crystal, symmetry, case, theory, remark, principal ²⁷Al hyperfine value (smallest in size) [MHz], principal ²⁷Al hyperfine value (middle in size) [MHz], principal ²⁷Al hyperfine value (largest in size) [MHz]
wurtzite AlN, P6_3mc, "Ir_Al defect, charge +1, spin 1/2, about C1 symmetry, nucleus: Al with 4 N at 1.88 to 1.89 Å, 3.23 Å from the atom with the most spin", HSE, the isotropic part lacks core polarization, 19.8, 20.1, 26.2
θ-Al2O3, C2/m, "Hf_Al–V_Al center, charge +1, spin 3/2, on the Al site with 4 O at a mean 1.77 Å and the Al site with 4 O at a mean 1.77 Å, about Cs symmetry, nucleus: Al with 6 O at 1.87 to 2.00 Å, 1.89 Å from the atom with the most spin, mean of 2 alike", HSE, the ground state is unsure; the isotropic part lacks core polarization, -6.66, -7.62, -7.94